Computed values

Ba₃Te₂O₉ [P6₃/mmc, no. 194], Y dopant on a Ba site (YBa), defect at 4f (1/3, 2/3, 0.56), optimal synthesis conditions for its formation
functional: r2SCAN with HSE06 band edges
charge-state +1 formation energy (EF at the VB maximum): -0.26 eV
charge-state -1 formation energy (EF at the VB maximum): 6.52 eV

ScHfFe2 [Fm-3m]
functional: r2SCAN meta-GGA
remark: With all its spins parallel, the crystal lies 12 meV per spin above this order in r2SCAN, which is far more than in the model. So its spins don't follow the model, and none of these values can be relied on
ΘCW: 1260 K

Ta₂NbCo₉ [R3̄m, no. 166]
functional: r2SCAN with spin–orbit coupling
μ_orb of Ta (spins ∥ c): -0.015 μ_B
orbital magnetic moment of tantalum with spins along the a axis: -0.012 μ_B
orbital magnetic moment of niobium with spins along the a axis: -0.002 μ_B

Li2TaNbO6 [R3], F on O's site, site 9b at 0.05 0.34 0.78
functional: r2SCAN with HSE06 band edges
remark: further charges may be stable
trap depth Ec − Et (1+/0): 0.67 eV

Tl₂Ce₂NpS₆ [C2/m, no. 12]
functional: r2SCAN+rVV10 shifted to the HSE06 gap
optical absorption coefficient for vertical transitions at a wavelength of 589 nm: 10 per μm

CuPd(110) on Mo2C(101) (ζ-Fe2N structure)
functional: r2SCAN+rVV10
work of separation (WoS): 3.32 J m-2
interfacial work of adhesion (bounded above by 2γ of the metal): 3.32 J m-2
contact angle: 46 degrees

In₃Sn [C2/m, no. 12]
functional: r2SCAN meta-GGA
convex hull distance ΔE_hull: 72 meV/atom

Pb₂(BO₃)Br [P321, no. 150], 300 K
functional: r2SCAN meta-GGA
specific-heat-weighted anharmonic phonon linewidth in percent of frequency: 3.8

barium yttrium oxide [Pnma, no. 62], Ba-on-Y antisite (BaY), growth environment most conducive to this defect, lattice site 4c (0.07, 0.25, 0.39)
functional: r2SCAN with HSE06 band edges
charge-state +3 formation energy (EF at the VB maximum): 2.04 eV
charge-state 0 formation energy (EF at the VB maximum): 1.54 eV
charge-state -1 formation energy (EF at the VB maximum): 2.61 eV

Ni₃MnS₄ [P4̄3m, no. 215]
functional: r2SCAN meta-GGA
elastic tensor component C11: 107 GPa
elastic tensor component C12: 18.0 GPa

Li₄GdOsO₆ [C2, no. 5]
functional: r2SCAN meta-GGA
Os quadrupolar coupling magnitude: 57.4 MHz
highest Os NQR frequency: 32.2 MHz

Zr₂NiPt [Amm2, no. 38]
functional: r2SCAN meta-GGA
principal EFG component Vzz at the Pt site: 32.0 ×10²¹ V/m²
platinum electric field gradient (EFG) asymmetry parameter: 0.28